Computed values

Formula & Space group & Case & Method & Remark & Result \\
\hline
CaAuAs & P63mc & - & PET-MAD-S 1.6 (machine-learned potential) & doubtful & average volume per atom 22.4 A^3/atom \\
SrPtTeO$_{6}$ & P312 & -3% isotropic strain within the (0001) plane & DFT (PBEsol) & - & elastic strain energy 21.47 meV per atom; direction-averaged in-plane stress σ$_{ip}$ (positive for tension) -8.178 GPa \\
Mg$_{6}$NiPtPd$_{4}$ & I4/mmm & uniaxial [001] strain of +1.6% & PBEsol+DMFT & - & maximum long-time d-shell magnetic moment in the paramagnetic phase 0.052 μ_B; largest instantaneous d-shell magnetic moment 0.878 μ_B; quasiparticle mass enhancement factor m*/m$_{b}$ 1.073 \\
Sb$_{3}$Al$_{2}$AsN$_{2}$P$_{2}$ & Cm & - & PET-OMAD-S (machine-learned potential) & - & E$_{form}$ -0.02 eV atom⁻¹ \\
Zr$_{2}$TiTe$_{6}$ & P-3m1 & - & rVV10 & without LO-TO splitting & ω$_{max}$(Γ) 234 cm-1 \\
SrAgO$_{2}$ & P4/mmm & - & r²SCAN-L & - & N(E) within ~0.2 eV of E$_{F}$ 0.163 states/eV per atom; Fermi velocity averaged over the Fermi surface 7.906 10⁵ m/s \\
MoNi2Cu & P4/mmm & - & hybrid DFT (HSE06) & - & calculated energy band gap 0.00 eV \\
Ti$_{3}$WRu$_{4}$ & Pmmm & - & hybrid DFT (HSE06) & - & calculated energy band gap 0.00 eV \\